Calculated properties

Formula  Space group  Case  Functional  Result
In5GaP6  P3m1  -  GFN1-xTB (tight binding)  elastic constant C44 21.60 GPa; ν_VRH 0.332; Vickers hardness (empirical model) 3.947 GPa; polycrystalline P-wave velocity 4.831 km/s; isotropic aggregate V_S 2.424 km/s; elastic Debye temperature θ_D 273.9 K
Ag3AlGa2O6  C2/m  +2% uniaxial strain along [001], other dimensions held  r2SCAN  strain energy E_s 5.812 meV per atom; uniaxial normal stress (compression negative) 7.804 GPa